Crystal & Space group & Method & Formation enthalpy [eV per atom] \\
\hline
trigonal CeMnBr$_6$ & P$\bar{3}$1m, no. 162 & r2SCAN+U+rVV10 & -1.51 \\